Calculated properties

Task: estimate the r2SCAN+rVV10 result for Rb2KGdI6 [C2].
Answer: minimum Gd–I interatomic distance 3.06 Å, minimum K–I interatomic distance 3.45 Å and minimum Rb–I interatomic distance 3.56 Å

Q: What does r²SCAN give for Fr3RhH6 [Fm-3m]?
A: The minimum Rh–H interatomic distance is 1.67 Å and the minimum Fr–H interatomic distance is 2.97 Å.

Task: estimate the r2SCAN+rVV10 result for Ba3BiP [Pnma].
Answer: minimum Ba–P interatomic distance 3.14 Å and minimum Ba–Bi interatomic distance 3.53 Å

Task: estimate the r2SCAN+rVV10 result for MgGaBi2 [P4/mmm].
Answer: dNN(Bi–Bi) 3.22 Å, minimum Mg–Bi interatomic distance 3.23 Å and minimum Ga–Bi interatomic distance 3.26 Å

Task: estimate the r2SCAN+rVV10 result for Ga2PoSe2 [I41md].
Answer: minimum Ga–Se interatomic distance 2.42 Å and minimum Ga–Po interatomic distance 2.66 Å

Q: What does r²SCAN give for Na2BaV2O7 [R32]?
A: The minimum V–O interatomic distance is 1.69 Å, the minimum Na–O interatomic distance is 2.22 Å and the minimum Ba–O interatomic distance is 2.70 Å.

Task: estimate the r²SCAN result for MgPt2Zn3Si2 [P3m1].
Answer: minimum Pt–Si interatomic distance 2.42 Å, minimum Pt–Zn interatomic distance 2.61 Å, minimum Mg–Pt interatomic distance 2.70 Å and minimum Zn–Si interatomic distance 2.72 Å

Task: estimate the r²SCAN result for Ag2Ga3Al6 [R-3m].
Answer: minimum Ag–Al interatomic distance 2.78 Å and minimum Ga–Al interatomic distance 2.80 Å

Q: What does r²SCAN give for LaAg2 [Imma]?
A: The dNN(Ag–Ag) is 2.78 Å and the minimum La–Ag interatomic distance is 3.29 Å.

Task: estimate the r²SCAN result for Mg2Ga4Ge [I4/mmm].
Answer: dNN(Ga–Ga) 2.55 Å, minimum Ga–Ge interatomic distance 2.74 Å and minimum Mg–Ge interatomic distance 2.88 Å

Q: What does r²SCAN give for MnSc2HfS6 [R3]?
A: The minimum Hf–S interatomic distance is 2.51 Å, the minimum Mn–S interatomic distance is 2.52 Å and the minimum Sc–S interatomic distance is 2.55 Å.

Task: estimate the r2SCAN+U result for K2MnCl2F4 [I4/mmm].
Answer: minimum Mn–F interatomic distance 1.81 Å, minimum Mn–Cl interatomic distance 2.31 Å and minimum K–F interatomic distance 2.63 Å